{"compound": "CuRhMg2Sb2", "space_group": "P-4m2, tetragonal", "system": "(112) face", "method": "r²SCAN", "work function Φ [eV]": 4.23}
{"compound": "Sr2AlHF6", "space_group": "Pnma", "method": "G0W0@r²SCAN", "quasi-particle gap from single-shot GW [eV]": 8.49}
{"compound": "PuBN2", "space_group": "R-3c, rhombohedral", "method": "r²SCAN", "maximum local magnetic moment [Bohr magnetons]": 4.47, "magnetisation μ0M [T]": 1.22}
{"compound": "Pb2UO5", "space_group": "P2/c", "method": "HSE06+D3", "theoretical direct gap Eg^dir [eV]": 3.06, "theoretical electronic band gap Eg with SOC included [eV]": 2.83, "volumetric mass density [g/cm3]": 9.10, "energy relative to competing phases [meV atom⁻¹]": 33}
{"compound": "Al5Ag2Ti", "space_group": "P4/nmm, tetragonal", "method": "r²SCAN", "volume per atom [Å³/atom]": 15.9}
{"compound": "Cu4Pt5IrTe11I4", "space_group": "C2/m", "system": "(001) surface, slab: large", "method": "RPBE", "DFT (RPBE) adsorption energy for H* [eV]": -0.02, "DFT (RPBE) adsorption energy for S* [eV]": -0.58, "RPBE adsorption energy difference E_ads(H) − E_ads(S) [eV]": 0.55}
{"compound": "Mo2OsIrN", "space_group": "Pmma", "method": "r²SCAN", "bulk modulus K [GPa]": 359}
{"compound": "HfSe2Cl2", "space_group": "C2/m, monoclinic", "method": "r²SCAN+rVV10", "volume per atom [Å³/atom]": 24.4}
{"compound": "La3Ca2Ge3", "space_group": "P63/mcm, hexagonal", "system": "(0001) face", "method": "r²SCAN", "work function Φ [eV]": 2.32}
{"compound": "Mg3Te2Se", "space_group": "Cmc21, orthorhombic", "system": "(110) face", "method": "r²SCAN+rVV10", "surface energy [J m⁻²]": 0.48}
{"compound": "FeGaAl", "space_group": "I4mm", "method": "r²SCAN", "magnetization M [μB/atom]": 0.00}
{"compound": "SnMgLiNaSe4", "space_group": "I-4, tetragonal", "system": "(112) face", "method": "r²SCAN+rVV10", "surface energy [J m⁻²]": 0.58}
{"compound": "GaAlSb2", "space_group": "I-42d", "method": "the study of doping limits (r²SCAN+rVV10, against HSE06's band edges)", "p-type doping limit above the VBM [eV]": -0.65, "n-type Fermi-level limit below EC [eV]": 0.09}
{"compound": "Be3Ge2SiAs6", "space_group": "I-42d, tetragonal", "system": "hydrogen in an interstitial position", "method": "the study of a defect (r²SCAN+rVV10, against HSE06's band edges)", "defect formation energy (DFE) with EF at the center of the band gap, under defect-favoring growth conditions [eV]": 2.13}
{"compound": "PdRhBa2B2N2", "space_group": "P-4m2, tetragonal", "method": "r²SCAN", "magnetization M [μB/atom]": 0.00}
{"compound": "Ti5LiSb3", "space_group": "P63/mcm, hexagonal", "method": "r²SCAN", "bulk modulus K [GPa]": 100}